Q: What does HISS give for an As vacancy near the interface of pseudomorphic Al₀.₂₅Ga₀.₇₅As on GaAs(001) (3.5 Å deep in GaAs, measured from interface 1, 4-fold coordinated by Ga) (remark: one site in one model; shallow levels aren't counted; the defect moves or rebonds away from this site)?
A: The stable charge with the Fermi level at the VBM of GaAs is 3 e and the stable charge with the Fermi level at the CBM of GaAs is -3 e.